Task: estimate the r2SCAN meta-GGA result for a Zn atom (neighbours O at 1.94, 1.98, 2.00, 2.20 and 2.27 Å; H at 1.79 Å; nearest metal Ga at 2.88 Å; 1.79 Å from the defect) at interstitial H (charge 0; as H on metal; nearest metals Zn at 1.8 Å, Zn at 1.8 Å, Zn at 2.8 Å, Ga at 3.1 Å and Ga at 3.1 Å) in amorphous InGaZnO4 with a low mass density of 5.53 g cm⁻³ (remark: a learned potential made the glass; the structure isn't a minimum in HSE06; the isotropic part lacks core polarization; this form is never the stable one in HSE06).
Answer: ⁶⁷Zn Fermi contact coupling constant -56.3 MHz, principal value of A(⁶⁷Zn) with the smallest magnitude -42.2 MHz, principal ⁶⁷Zn HFCC (middle in magnitude) -50.1 MHz and principal ⁶⁷Zn HFCC (largest in magnitude) -76.7 MHz